First-principles data

| compound | system | method | remark | result |
|---|---|---|---|---|
| aqueous conversion of [Zn(C4H13N3)(H2O)3]²⁺ (octahedral, singlet, ligand bound by 3 amine N) to [Zn(C4H13N3)(H2O)2]²⁺ (trigonal bipyramidal, singlet, ligand bound by 3 amine N) | balanced by liquid water; ligand, in any protonation state: diethylenetriamine | PBE0-D3(BJ)/SMD//B3LYP-D4 with no outer waters | not checked against measurements | standard Gibbs energy change at 25 °C -13.9 kJ/mol |
| clean (2 × 1) Si(001) surface | band of the wag of GeH2 bonded to C and Si (mixed with the rock of CH3 bonded to Ge; one mode per cell) at the reacting site after the step GeH3CH3(g) → GeH2CH3* + H* (at the two atoms of one dimer (bare Si and bare Si)), in-plane cell area of 2.4 nm² | r2SCAN+rVV10 | not checked against measurements; the product may have lower forms | infrared intensity (per cell, field normal to the surface) 20 km/mol |